Computed values

Task: estimate the DFT-r2SCAN result for NaTiS$_{2}$ in P$\bar{3}$m1, No. 164.
Answer: density of states within about 0.2 eV of the Fermi level 0.644 states/eV per atom, mean Fermi velocity 3.000 10⁵ m/s, shear modulus (Hill average) 43.34 GPa, Young's modulus (Hill average) 107.0 GPa, elastic constant C11 133.2 GPa and elastic constant C12 38.60 GPa

Q: What does DFT (LDA) give for gray As in R-3m (+1.2% biaxial strain in the (0001) plane)?
A: The calculated band gap is 0.00 eV.
As measured, unstrained As (grey amorphous) has a band gap of 1.2 eV (300 K).

Q: What does DFT-PBEsol give for Ga$_{3}$Al$_{5}$PAs$_{7}$ in R3m, No. 160 (lattice parameters set to In$_{3}$Al$_{5}$PAs$_{7}$ values)?
A: The hole mass (harmonic mean over directions) is 0.129 m_e.

Task: estimate the SevenNet-0 (machine-learned potential) result for bixbyite-type Ni$_{2}$O$_{3}$.
Answer: shear modulus (Hill average) 36.24 GPa, Young's modulus (Hill average) 98.25 GPa, elastic constant C11 181.6 GPa, elastic constant C12 79.28 GPa, elastic constant C44 28.68 GPa and Poisson's ratio (Hill average) 0.356

Task: estimate the LAK result for MgSn$_{4}$Te$_{5}$ in I4/m, No. 87.
Answer: formation energy -0.27 eV/atom

Task: estimate the DFT-HSE06 result for Pb7SiC4 in P3m1 (remark: doubtful: it includes the strain energy of another functional's geometry).
Answer: formation energy 0.90 eV/atom

Task: estimate the DFT (LDA) result for Mg6STe5 in P3m1.
Answer: mean electron effective mass 0.24 m_e

Task: estimate the TM result for Cs$_{2}$TlCl$_{5}$ in I4mm, No. 107.
Answer: onset of strong absorption (10 per μm) 3.028 eV, reflectance at 589 nm 10.46 %, refractive index at 589 nm 1.956, extinction coefficient at 589 nm 0.000, refractive index at 193 nm 2.093 and extinction coefficient at 193 nm 0.159

Q: What does MACE-MPA-0 (machine-learned potential) give for HfNi$_{4}$Zn$_{2}$Ge in P4/mmm, No. 123 (remark: doubtful: it relaxed to a cell whose proportions differ from the given one's by over 8%; without LO-TO splitting)?
A: The highest zone-center phonon frequency is 217 cm-1.

Q: What does DFT-PBEsol give for PbSi$_{8}$C in R3m, No. 160 (remark: doubtful)?
A: The density of states within about 0.2 eV of the Fermi level is 0.177 states/eV per atom.

Task: estimate the DFT-PBEsol result for Ca$_{2}$TcO$_{4}$ in I4/mmm, No. 139.
Answer: volume 12.4 Å³/atom

Q: What does r2SCAN+D3(BJ) give for TaMo$_{3}$Se$_{7}$Te in P3m1, No. 156?
A: The density of states within about 0.4 eV of the Fermi level is 0.225 states/eV per atom.